Task: estimate the r²SCAN result for AgCuS (Cmcm).
Answer: longest distance from S to its first shell of neighbours 2.440 Å

Task: estimate the HSE06 result for ordered Cd<sub>0.6</sub>Hg<sub>0.4</sub>S (Imm2) (+1.5% biaxial strain in the (001) plane).
Answer: longest distance from S to its first shell of neighbours 2.573 Å and strain normal to the (001) plane -2.206 %

Q: What does r2SCAN+D3(BJ) give for C<sub>6</sub>H<sub>9</sub>N<sub>3</sub>S<sub>2</sub> (P2<sub>1</sub>) (+1.2% biaxial strain in the (001) plane)?
A: The longest distance from S to its first shell of neighbours is 1.676 Å and the strain normal to the (001) plane is -0.161 %.

Q: What does HSE06+D3 give for HInS (Pm) (-1% uniaxial strain along [001])?
A: The longest distance from S to its first shell of neighbours is 2.515 Å and the mean transverse strain is 0.258 %.

Q: What does r2SCAN+D3(BJ) give for C<sub>12</sub>H<sub>24</sub>N<sub>2</sub>S<sub>2</sub> (P-1) (at 4.5 GPa)?
A: The longest distance from S to its first shell of neighbours is 1.663 Å and the change in volume is -18.30 %.

Task: estimate the r2SCAN+D3(BJ) result for WMo3S6Se2 (Imm2).
Answer: longest distance from S to its first shell of neighbours 2.409 Å

Task: estimate the r2SCAN+D3(BJ) result for C<sub>12</sub>H<sub>12</sub>S<sub>4</sub> (P2<sub>1</sub>/c) (at 1 GPa).
Answer: longest distance from S to its first shell of neighbours 1.764 Å and change in volume -5.727 %

Q: What does r2SCAN+D3(BJ) give for C<sub>7</sub>H<sub>5</sub>NS<sub>5</sub> (P-1) (-0.5% uniaxial strain along [100])?
A: The longest distance from S to its first shell of neighbours is 1.702 Å and the mean transverse strain is 0.102 %.